Calculated properties

Q: What does B2GP-PLYP-D3(BJ)//ωB97X-D3(BJ) give for the electron-induced loss of a singly charged hydrogen cation from gas-phase CH2F2 leaving neutral CHF2 and 2 free electrons (remark: this method's mean absolute error is over its lab check's limit)?
A: The 0 K thermochemical limit for the reaction is 17.79 eV.

Q: What does CCSD(T)//ωB97X-D3(BJ) give for the gas-phase dissociative electron attachment e⁻ + InCl2(NMe2) → InCl(NMe2)⁻ + Cl (remark: not checked against measurements)?
A: The 0 K thermochemical limit for the reaction is 1.14 eV.